PBE0-D3(BJ)//ωB97X-D3(BJ) gives the gas-phase dissociative electron attachment e⁻ + Ga(dmae) → Ga⁻ + dmae (dmae: 2-dimethylaminoethoxo) (remark: not checked against measurements; an atom's spin-orbit lowering may be too small) a reaction threshold energy from thermochemistry at 0 K of 3.87 eV.
HSE gives w-GaN with 8.33% As on the anion sublattice (fully relaxed Ga₄₈N₄₄As₄ supercell, single-domain) (remark: not checked against measurements) a stress-form piezoelectric constant (e33) of 0.73 C/m2, a stress-form piezoelectric constant (e31) of -0.32 C/m2, a stress-form piezoelectric constant (e15) of -0.23 C/m2 and an e31,f of -0.49 C/m2.